Computed values

TaNbGe2Si2 (C2/m) by r2SCAN -> Nb-site bond length averaged over the 10 nearest neighbours 2.755 Å